- atomic Si adsorbed on Ni-terminated δ-Ni2Si(100) (axes b < a < c): RPBE//rev-vdW-DF2 (remark: the same calculation in rev-vdW-DF2 missed its lab check; the surface itself rearranges) E_f (vs. SiH4(g), H2(g)) -0.51 eV
- Be and Zr co-doped wurtzite GaN (8.33% and 8.33% of cation sites, respectively), stress-free, one quasi-random Ga40Be4Zr4N48 cell, single domain: HSE (remark: not checked against measurements) second-order elastic constant C11 335 GPa, second-order elastic constant C12 131 GPa, second-order elastic constant C13 107 GPa, second-order elastic constant C33 343 GPa, second-order elastic constant C44 90 GPa
- one Cu atom on a free-standing trigonal-prismatic (1H) MoS2 monolayer with two adjacent S top-bottom pairs missing: rev-vdW-DF2 on r2SCAN+rVV10 geometries (remark: the same calculation in r2SCAN+rVV10 missed its lab check; a lower state that displaces an atom of the sheet isn't counted) E_ads at the most favorable site, referenced to the isolated atom, positive for binding 3.06 eV, ΔE at the most stable site, relative to an adatom on the defect-free sheet -1.71 eV
- amorphous InGaZnO4 of low density (5.24 g/cm³), O atom (neighbours Ga at 1.87 Å (which has 5 O), Zn at 1.96 Å (4 O), In at 2.10 Å (5 O)), defect-free, quenched sample 4, 1 eV broadening, energy scale calibrated to ZnO's measured peak: LAK with a full core hole on r2SCAN geometries (remark: not checked against measurements; a learned potential made the glass) O K-edge absorption cross section at the 1st of 3 peaks 1.05 Mb, O K-edge absorption cross section at the 2nd of 3 peaks 0.75 Mb, O K-edge XANES peak cross-section (peak 3 of 3) 0.42 Mb
- OH-terminated amorphous SiO2 (4.1 OH nm⁻²), C atom (in a molecule with no bond to the surface; bonded to 2 H and 2 C; one of 2 alike) of intact adsorbed tricarbonyl(1,3-cyclohexadiene)ruthenium, coverage 0.69 per nm²: PBEsol ΔSCF on r2SCAN+rVV10 geometries (remark: its lab check passed, but had no case like this; one small patch, and a learned potential made the glass; the surface is metastable, as it has a lower form) E_B(C 1s) (adsorbate-free surface E_vac = 0, calibrated to one experimental line) 290.13 eV
- SiH4 adsorbed on Si-precovered Rh(111) with 9.9 Si atoms per nm², 1.01 nm² cell: optB88-vdW//rev-vdW-DF2 (remark: the same calculation in rev-vdW-DF2 missed its lab check on clean surfaces) adsorption energy E_ads (negative = bound) -0.29 eV
- gas-phase dissociative electron attachment e⁻ + Si(iPr)F2 → SiF2⁻ + iPr: CCSD(T)//ωB97X-D3(BJ) (remark: not checked against measurements) thermodynamic threshold (T = 0 K) 1.22 eV
- CuAu-I GaAlAs2, Na(Ga) center, an ordered alloy: DD-RSH-CAM nearest-neighbor Na-As distance (charge state 0) 2.68 Å, off-center distance of the Na dopant, charge state 0 0.32 Å, nearest-neighbor Na-As distance (charge state -1) 2.65 Å, off-center distance of the Na dopant, charge state -1 0.20 Å